Simulation summary

* Sr<sub>3</sub>Au<sub>2</sub>In<sub>7</sub> (C2/m), (100) facet, film thickness 15.0 Å: HSE06 hybrid DFT (remark: doubtful) N(E) within ~0.2 eV of E<sub>F</sub> 0.397 states/eV per atom
* A15 Nb<sub>3</sub>Ge (Pm-3n), Cd<sub>Nb</sub> center, 1 of 24 replaced: r2SCAN meta-GGA N(E) within ~0.4 eV of E<sub>F</sub> 0.824 states/eV per atom
* Ag<sub>12</sub>In<sub>2</sub>Sn (I4/m): PET-OMat-S (machine-learned potential) heat of formation 0.0 eV/atom
* CsKO2 (C2/c), neutral Cs vacancy, 32-atom cell, from the pure elements: SevenNet-0+D3(BJ) (machine-learned potential) (remark: doubtful: the cell's symmetry or starting geometry may have kept it from a lower structure) E<sub>form</sub> 1.5 eV
* YO2 (C2/m), (010) surface, 7.4 Å film: HSE06 hybrid DFT VBM depth below vacuum 5.0 eV
* TiPd3 (I4/mmm), neutral Pd vacancy (site 2 of 2), 32-atom cell: r2SCAN meta-GGA average outward relaxation of the first-neighbor shell around the defect -0.050 Å, maximum host-atom displacement 0.105 Å
* SrRuRhSi<sub>2</sub> (I-4m2), (100) facet, film thickness 6.2 Å: DFT-LDA (remark: doubtful: it includes the strain energy of another functional's geometry) surface energy γ 2.0 J/m^2
* Nb<sub>2</sub>CN (P-6m2), Cl<sub>C</sub> center, 1 of 8 replaced: r²SCAN+SOC N(E) within ~0.4 eV of E<sub>F</sub> 0.348 states/eV per atom
* TiBr<sub>2</sub>I (Amm2), neutral I<sub>i</sub> center, 32 atoms per supercell: rVV10 N(E) within ~0.4 eV of E<sub>F</sub> 0.698 states/eV per atom
* FeBi<sub>2</sub>HfO<sub>6</sub> (P2<sub>1</sub>/c), (010) facet, film thickness 6.0 Å: r²SCAN+rVV10 VBM depth below vacuum 4.1 eV
* Hf<sub>5</sub>Ru<sub>4</sub>Zn (P4/mmm), (110) facet, film thickness 9.1 Å: DFT (PBEsol) calculated band-gap energy 0.0 eV
* TiW2NbSe8 (P-6m2), neutral W vacancy, 36-atom cell: r²SCAN+rVV10 average outward relaxation of the first-neighbor shell around the defect 0.088 Å, maximum host-atom displacement 0.257 Å